Calculated properties

Compound & Symmetry & Method & Result \\
\hline
CaLaCu & Cmcm & DFT-r2SCAN & formation energy -0.09 eV per atom \\
Rb3Ag3MgCl8 & R-3m & r2SCAN+rVV10 shifted to the HSE06 gap & refractive index in the long-wavelength limit 1.71; high-frequency relative permittivity 2.92; refractive index at 589 nm 1.73; Δn(λ → ∞) 0.012; double refraction for 589 nm light 0.014; V_d 43 \\